tetragonal Mo4W2Nb in I4mm, (110) face, 11.1 Å film | hybrid DFT (HSE06) (remark: doubtful: it includes the strain energy of another functional's geometry) | surface energy: 3.34 J/m2
cubic NiIrZrHf in F-43m | hybrid DFT (HSE06) | calculated band gap: 0.00 eV
rhombohedral Pd4Zr3 in R-3, In(Pd) (site 2 of 3), 1 in 16 | HISS | density of states within about 0.4 eV of the Fermi level: 0.480 states/eV per atom
orthorhombic Cu8WTi7 in Amm2, neutral V(Ti) (site 5 of 5), 32-atom cell, from the pure elements | hybrid DFT (HSE06) (remark: doubtful: it includes the strain energy of another functional's geometry) | defect formation energy: 2.69 eV
LaCoC2 in P41, Rh substituting for Co, 12.5% Rh | hybrid DFT (HSE06) | calculated widest gap near the Fermi level: 0.266 eV | calculated gap between filled and empty levels: 0.266 eV
orthorhombic HgCd2S2Te in Imm2, neutral V(Cd), 30-atom cell, from the pure elements | DFT (r2SCAN) | defect formation energy: 3.28 eV
trigonal CV2 in P-3m1, Au(V), 1 in 18 | DFT (r2SCAN) | lattice constant a: 2.894 Å | lattice constant c: 4.530 Å | mean distance from the doped site to its 3 nearest neighbours: 2.257 Å | change in volume per atom: 1.842 %
trigonal magnesium diiodide in P3m1, Te(I) (site 3 of 6), 1 in 24 | DFT (LDA) (remark: doubtful: the moment doesn't fit the electron count, so bands are partly filled on this k-mesh) | net spin moment of the cell: 0.801 μB | largest spin moment on one atom: 0.275 μB
PtTa2S6 in C2/m | r2SCAN+D3(BJ) | lattice constant a: 11.88 Å | lattice constant b: 3.272 Å | lattice constant c: 9.944 Å | density: 7.151 g/cm³ | mean distance to the nearest neighbour: 2.397 Å | β of the conventional cell: 115.8 °
tetragonal NiRu4V3 in I4/mmm, (100) face, 10.5 Å film | DFT (r2SCAN) | density of states within about 0.2 eV of the Fermi level: 0.962 states/eV per atom
monoclinic NiHf2Si2 in C2/m | DFT (r2SCAN) (remark: doubtful: the average over energy may be far from the value at the Fermi level itself, and can even change the other way) | density of states within about 0.4 eV of the Fermi level: 0.462 states/eV per atom
rhombohedral CrTi3CN3 in R3m, Sn(Ti) (site 1 of 3), 16.7% Sn | hybrid DFT (HSE06) | net spin moment of the cell: 5.016 μB | largest spin moment on one atom: 2.493 μB
orthorhombic ScZr3Mg3 in Cmcm | DFT (PBEsol) | energy of formation: -0.03 eV/atom
ScCoNiGe2 in I-4m2, (100) surface, 7.6 Å film | PET-OMat-S (machine-learned potential) | surface energy: 1.46 J/m2
tetragonal CrV7 in I4/mmm, (100) face, 4.2 Å film | hybrid DFT (HSE06) | density of states within about 0.2 eV of the Fermi level: 0.977 states/eV per atom
orthorhombic Ga2Ta4N in Pbam | DFT (PBEsol) | volume: 15.2 Å³/atom